| compound | symmetry | functional | result |
|---|---|---|---|
| AgIrS₂ | R3m, No. 160 | hybrid DFT (HSE06) | clamped-ion dielectric permittivity ε(∞) 9.86; frequency of the lowest Γ-point optical mode -12 cm^-1; maximum phonon frequency ω_max at Γ (with NAC) 401 cm^-1 |
| Li₄B₃C₅ | Cmm2, No. 35 | DFT (r2SCAN) | computed energy band gap 0.00 eV |
| LaMgAsO | P4/nmm | DFT (r2SCAN) | rigidity modulus 38 GPa; modulus of elasticity 97 GPa |
| PdS₂ | R-3m, No. 166 | r²SCAN+rVV10, without spin-orbit coupling, over all directions | electron effective mass 0.48 m_0 |